amorphous phase of In-Ga-Zn-O with 1:1:2 cation stoichiometry, O atom (bonded to 1 Ga and 2 Zn; 3.06 Å from the defect) at an O vacancy holding one H (charge +1; as H on metal; the missing O was bonded to 1 Ga and 3 Zn; nearest metals Zn at 1.8 Å, Zn at 1.8 Å, Zn at 2.2 Å, Ga at 2.7 Å and Zn at 3.3 Å); r2SCAN (remark: such values missed their lab check; a learned potential made the glass); quadrupole coupling C_Q of ¹⁷O 4.58 MHz; field-gradient asymmetry η 0.33
the gas-phase protolysis WCl6 + CH3CH2OH → W(CH3CH2O)Cl5 + HCl; ωB97X-D3(BJ); W-Cl distance (reacting bond in the first reactant) 2.27 Å; W-Cl Mayer bond order (reacting bond in the first reactant) 1.17; Hirshfeld charge on the W in the first reactant 0.57 e; H-O distance (reacting bond in the second reactant) 0.96 Å; H-O Mayer bond order (reacting bond in the second reactant) 0.98
slab of Ge(100)-(2×1) with one OH and one H bonded to every dimer, OH lining one side of the row and H the other, etch step (*Ge)2(*GeH)Ge(OH) + HBr(g) → (*Ge)2(*GeH)GeBr + H2O(g) (HBr replacing OH), reacting Ge with initial Ge–O 1.80 Å and Ge–Ge 2.44, 2.45, 2.52 Å, 1.80 Å bond cleaved, 1.28 nm² supercell; HSE06-D3(BJ)//r2SCAN+rVV10 with a CCSD(T) cluster correction (remark: r2SCAN+rVV10 missed its lab check on barriers; a higher saddle may lie on the way; a proton is already shared or passed in the adsorbed state; the saddle covers only a later part of the step); activation barrier (from the adsorbed state) 0.25 eV
sublimation Al2(NHtBu)2Cl4(s) → Al2(NHtBu)2Cl4(g), molecular crystal, sp. gr. P21/c, Z(primitive) = 2, assumed isotypic with the Ga analogue; rev-vdW-DF2 (remark: this method missed its lab check on differences between like compounds); change in zero-point energy on sublimation -1.6 kJ/mol
reaction Ir(hfac)(CO)2* + O* → Ir(CF3C(O)CC(CF3)O)(CO)2* + OH* on Ir(100), hfac: hexafluoroacetylacetonate; harmonic transition-state theory on optB88-vdW//rev-vdW-DF2 (remark: the same calculation in rev-vdW-DF2 missed its lab check on barriers); log10 of the forward rate constant in s⁻¹ (200 °C, per site at unit coverages) 2.4; log10 of the forward rate constant in s⁻¹ (300 °C, per site at unit coverages) 4.2; log10 of the forward rate constant in s⁻¹ (400 °C, per site at unit coverages) 5.6; log10 of the backward rate constant in s⁻¹ (300 °C, per site at unit coverages) 1.2
Ga2O3 in the amorphous phase, Ga atom (bonded to 5 O; to 4 O without the defect; 3.78 Å from the defect) at an O vacancy holding two H (charge 0; as two H on metals; the missing O was bonded to 3 Ga; nearest metals Ga at 1.6 Å, Ga at 2.0 Å, Ga at 2.1 Å, Ga at 3.0 Å and Ga at 3.6 Å); HSE06 on r2SCAN geometries (remark: such values missed their lab check; a learned potential made the glass); quadrupole coupling C_Q of ⁷¹Ga -18.5 MHz
NiSi2 (nickel silicide) in Fm-3m, #225, K in solid solution, element-rich limits at μ_i = μ_i(pure element) or where a vacancy formation energy reaches zero, other compounds neglected; RPBE on r2SCAN geometries (remark: the same calculation in r2SCAN missed its lab check); equilibrium activation energy of diffusion by Si vacancies, from its most stable site (Ni-rich) 0.45 eV; equilibrium activation energy of diffusion by Si vacancies, from its most stable site (Si-rich) 0.92 eV
intergranular diffusion of H along the Σ5 (210)[001] symmetrical tilt boundary in fcc Ag; PBEsol (remark: the same calculation in r2SCAN missed its lab check); migration barrier of the interstitial H (along [001]) 0.15 eV; migration barrier of the interstitial H (along [1-20]) 0.18 eV